According to DFT (LDA), a neutral Si vacancy defect (VSi) in SrCoSi (#129) (24-atom cell, from the pure elements) (remark: doubtful: it includes the strain energy of another functional's geometry) has a formation energy of 3.54 eV. At the HISS level, Au2Ag6Sb(010) surface (#71) (8.7 Å film) shows a work function of 4.10 eV. At the DFT-r2SCAN level, a neutral Y vacancy (site 1 of 3) in Y5InAl4 (P4/mmm) (40-atom cell) shows a density of states within about 0.4 eV of the Fermi level of 0.505 states/eV per atom. According to DFT-PBEsol, In2BiTe (#63) has a volume of 32.2 Å³ per atom. According to DFT-r2SCAN, Sc2Te3 (#148) has a hole mass (harmonic mean over directions) of 0.218 m_e. According to DFT-HSE06, Nb5Co6Pt (#71) has a calculated band gap of 0.00 eV. At the optPBE-vdW level, a neutral In vacancy defect (VIn) (site 1 of 5) in In5GaAs3Sb3 (#156) (36-atom cell) shows a calculated gap between filled and empty levels of 0.000 eV. According to DFT-r2SCAN, RhPd3As8 (R-3) has a density of states within about 0.4 eV of the Fermi level of 0.319 states/eV per atom. According to DFT-HSE06, Ir4CuAl2Ga (#42) has a calculated band gap of 0.00 eV. According to DFT-PBEsol, Ru substituting for Si (site 1 of 3) in Mg9Si5 (P63/m) (1 in 10) has a substitution energy of 1.88 eV. At the DFT-r2SCAN level, a neutral Si vacancy defect (VSi) in PtAl4Si (#123) (24-atom cell, from the pure elements) shows a formation energy of 1.02 eV. At the DFT-HSE06 level, the (10-10) surface of RhZn2Al6 (P-62m) (6.1 Å film) shows a work function of 4.45 eV. At the r²SCAN+SOC level, Mg3Y3Au2Cu (#189) (remark: doubtful: it includes the strain energy of another functional's geometry) shows a formation energy of -0.61 eV per atom. At the DFT-HSE06 level, Cu2GeO3 (#9) shows a calculated smallest direct gap of 1.766 eV. At the PET-OMat-S+D3(BJ) (machine-learned potential) level, Bi replacing Hf (BiHf) in CsRbAg2HfSe4 (#3) (1 in 4) shows a substitution energy of 4.38 eV. According to DFT-r2SCAN, a sheet of ScGeSe3 (Cmc21) (1 layer) (remark: doubtful: it includes the strain energy of another functional's geometry) has a formation energy of -1.01 eV per atom. At the DFT-PBEsol level, a neutral K vacancy in K2IrBr6 (C2/m) (36-atom cell) shows a mean outward shift of the defect site's first shell of neighbours of -0.017 Å and a largest shift of a host atom of 0.097 Å. At the HISS level, In6Al7(10-11) surface (#166) (4.8 Å film) shows a density of states within about 0.2 eV of the Fermi level of 0.459 states/eV per atom. According to SCAN, the (001) surface of NaHF2 (Pnnm) (5.2 Å film) has an ionization energy of 8.24 eV. At the r²SCAN+rVV10 level, Co replacing Ni (CoNi) (site 1 of 2) in Ni3Al2 (#43) (1 in 18) shows a density of states within about 0.4 eV of the Fermi level of 0.662 states/eV per atom. According to SCAN+rVV10, a (110)-oriented film of IrCoCuAl (about 8 Å thick) has a density of states within about 0.2 eV of the Fermi level of 0.541 states/eV per atom, a spin polarisation near the Fermi level of -17.94 % and a largest spin moment on one atom of 1.898 μB. According to DFT-PBEsol, a neutral Si vacancy (site 5 of 7) in Sn5Si7 (Pmm2) (24-atom cell, Sn-rich) has a formation energy of 2.19 eV. At the HSE12 level, the (10-10) surface of PtAgBi2 (P-3m1) (11.5 Å film) shows a work function of 4.16 eV. According to rev-vdW-DF2, an atomically thin sheet of Hf3SnSe8 (#10) (1 layer) has a work function of 5.97 eV.